First-principles data

β-arsenic(III) telluride in R$\bar{3}$m, no. 166, indium-on-tellurium substitution (3-fold site), 1/21 substitution; HSE06+D3(BJ); computed HOMO-LUMO gap: 0.000 eV; computed largest energy gap near the Fermi level: 0.377 eV; vs lab value: undoped As2Te3 (monoclinic, C2/m): band gap = 1.0 eV (0 K)
BaTb$_{2}$PdO$_{5}$ in P4/mbm, no. 127; B3LYP; computed HOMO-LUMO gap: 4.116 eV; highest spin magnetic moment among all atomic sites: 5.869 μ_B
BeCN$_{2}$ in I$\bar{4}$2d, no. 122, antimony-on-beryllium substitution, 1/12 substitution; HISS; computed HOMO-LUMO gap: 2.295 eV; M$_{tot}$ per cell: 1 μ_B; highest spin magnetic moment among all atomic sites: 0.298 μ_B
In$_{4}$GaBAs$_{6}$ in P1, no. 1; SCAN+rVV10; computed HOMO-LUMO gap: 0.000 eV